Simulation summary

1. HfZrTaN3 (C2/c): r2SCAN formation energy -1.61 eV per atom
2. AlIn₂Ti₃ (P4/mmm): MACE-MPA-0 (machine-learned potential) formation energy -0.24 eV per atom
3. Au₂TlSb (R3̄m): r2SCAN formation energy -0.01 eV per atom
4. GaNa₃P₂O₈ (C2/m): r2SCAN+D3(BJ)-ATM (remark: doubtful: it includes the strain energy of another functional's geometry) formation energy -2.42 eV per atom
5. Ag2CuAuGa8 (I4/mmm): PET-OMAD-S (machine-learned potential) formation energy -0.08 eV per atom
6. In₅Cd (P4/mmm): HSE06 formation energy 0.01 eV per atom
7. ZnHOF (R3m), started as Cm: PBEsol formation energy -1.67 eV per atom
8. InHfTaC (P3̄m1): MACE-MPA-0 (machine-learned potential) formation energy -0.58 eV per atom
9. Ti2Mo2Cu (I4/mmm): PET-OMat-S (machine-learned potential) formation energy -0.13 eV per atom
10. GaScZnSe₂STe (P1): LAK (remark: doubtful: it includes the strain energy of another functional's geometry) formation energy -1.02 eV per atom
11. Ru₆GeSi₂ (P6̄2m): rVV10 formation energy -0.12 eV per atom
12. barium zirconium sulfide (C2/m): r2SCAN+SOC formation energy -2.11 eV per atom